Computed values

| crystal | space group | system | functional | remark | substitution energy [eV] |
|---|---|---|---|---|---|
| GaAlTeS | P3m1 | Sb substituting for Te, 1 in 9 | MACE-MPA-0 (machine-learned potential) | doubtful: it includes the strain energy of another functional's geometry | 0.92 |
| GaAl3B2P6 | C2 | C substituting for P (next to 2 Al and 2 B), 1 in 18 | LDA | doubtful: it includes the strain energy of another functional's geometry | 2.40 |
| monoclinic Ag2CO3 | - | Si substituting for C, 1 in 6 | LDA | doubtful: it includes the strain energy of another functional's geometry | -3.11 |
| Ga3Al4P4As3 | R3m | Sb substituting for P (site 2 of 4), 1 in 12 | GGA-PBEsol | - | 0.88 |
| HfRhPtAl | I-4m2 | Ga substituting for Al, 1 in 8 | AM05 | doubtful: it includes the strain energy of another functional's geometry | 0.34 |
| TaWS2Se2 | R3m | Te substituting for Se (next to 3 W), 1 in 8 | optB88-vdW | doubtful: it includes the strain energy of another functional's geometry | 0.78 |
| Na5MoNO4 | Cmcm | P substituting for N, 1 in 4 | GGA-PBEsol | - | 0.83 |
| Zr3GaN2 | P6_3/mmc | Pb substituting for Ga, 1 in 6 | GGA-PBEsol | - | 0.43 |
| BaCu4As2 | R-3m | S substituting for As, 1 in 8 | SevenNet-l3i5 (machine-learned potential) | - | -0.53 |
| Ni3ZnC | Pm-3m | B substituting for C, 1 in 8 | LDA | doubtful: it includes the strain energy of another functional's geometry | -0.36 |
| Sn2GeSi3N8 | Cm | S substituting for N (site 1 of 6), 1 in 16 | MACE-MPA-0 (machine-learned potential) | - | 1.58 |
| LaSc3Zn4 | P4/mmm | Ta substituting for Sc (site 2 of 3), 1 in 12 | MS-B86bl | doubtful: it includes the strain energy of another functional's geometry | 2.04 |
| HfTiNiSi2 | I-4m2 | Sc substituting for Hf, 1 in 5 | vdW-DF2 | - | -0.67 |
| SrPtCu4 | P-6m2 | Ni substituting for Cu (6-fold site), 1 in 24 | LDA | doubtful: it includes the strain energy of another functional's geometry | 0.21 |
| Ti2Sn3S6Se4 | P3m1 | Bi substituting for Se (site 1 of 4), 1 in 12 | MS0 | doubtful: it includes the strain energy of another functional's geometry | 1.65 |
| Zn3SbI3 | Pm | Ge substituting for Sb, 1 in 4 | vdW-DF-cx | doubtful: it includes the strain energy of another functional's geometry | 0.67 |
| Hf2PtGa2 | C2/m | Y substituting for Hf (10-fold site), 1 in 12 | PET-OMat-S (machine-learned potential) | - | -0.12 |
| FeSi-type RuSi | P2_13 | Lu substituting for Ru, 1 in 16 | PET-OMat-S+D3(BJ) (machine-learned potential) | - | 0.74 |
| In5AlAs6 | Pm | Sn substituting for In (site 5 of 5), 1 in 10 | GGA-PBEsol | doubtful | 0.68 |
| AuCuTeSe3 | P21/m | Sb substituting for Te, 1 in 4 | optB88-vdW | doubtful: it includes the strain energy of another functional's geometry | 0.65 |
| CsCl-type IrAl | - | Ni substituting for Ir, 1 in 16 | r2SCAN-L | doubtful | 0.77 |
| ScAuZnIn | F-43m | Cu substituting for Zn, 1 in 8 | GGA-PBEsol | - | -0.14 |
| MgLa2Zn4In3 | C222 | Hg substituting for In (4-fold site), 1 in 9 | LDA | doubtful: it includes the strain energy of another functional's geometry | 0.11 |
| Cd4Hg3S5Se2 | Cm | As substituting for S (site 4 of 5), 1 in 15 | PET-OMat-S (machine-learned potential) | - | 1.22 |
| Ta2NbWS8 | P3m1 | Cl substituting for S (site 4 of 8), 1 in 32 | GAM | doubtful: it includes the strain energy of another functional's geometry | -0.86 |
| Hg2Zn4S5Se | P3m1 | Ga substituting for Hg (site 1 of 2), 1 in 6 | GGA-PBEsol | doubtful | -0.36 |
| V3Cu2 | I4/mmm | Ni substituting for Cu, 1 in 10 | r²SCAN | - | -0.42 |
| Hf3Au2Al | Fd-3m | Cu substituting for Au, 1 in 8 | GGA-PBEsol | - | 0.56 |
| CsLiTlBi | R3m | Sb substituting for Bi, 1 in 8 | r2SCAN+rVV10+SOC | doubtful: it includes the strain energy of another functional's geometry | -0.21 |
| Ag2O3 | Fdd2 | Bi substituting for Ag, 1 in 12 | GGA-PBEsol | - | -2.54 |
| ordered Sn0.3Ge0.1Si0.6 | R3m | In substituting for Sn (site 2 of 3), 1 in 12 | LDA | doubtful: it includes the strain energy of another functional's geometry | 0.42 |
| ordered PtSe1.2Te0.8 | P-3m1 | In substituting for Pt (next to 3 Se and 3 Te), 1 in 20 | LDA | doubtful: it includes the strain energy of another functional's geometry | 0.27 |